DFT results

PBEsol on HSE06 geometries predicts that the Ga–vacancy complex (Ga_Zn–V_Zn) in B4 ZnO (charge +1, spin 1, about Cs symmetry, nucleus: Zn with 4 O at 1.93 to 2.01 Å, 2.01 Å from the atom with the most spin, mean of 2 alike) has a quadrupole coupling eQVzz/h of ⁶⁷Zn of 8.79 MHz and a net spin on the atom (in its Voronoi cell) of 0.019 electrons.
HSE gives Os substituting for Ga (Os_Ga) in InGaZnO4 (space group P2/m) (Ga and Zn ordered in rows, charge +2, spin 1/2, about Cs symmetry, nucleus: Zn with 4 O at 1.92 to 2.05 Å, 3.26 Å from the atom with the most spin, mean of 2 alike) a quadrupole coupling eQVzz/h of ⁶⁷Zn of 13.7 MHz, a field-gradient asymmetry η of 0.62, a net spin on the atom (in its Voronoi cell) of 0.004 electrons, a net s spin on the atom (in its PAW sphere) of 0.002 electrons, a net p spin on the atom (in its PAW sphere) of 0.002 electrons and a net d spin on the atom (in its PAW sphere) of 0.001 electrons.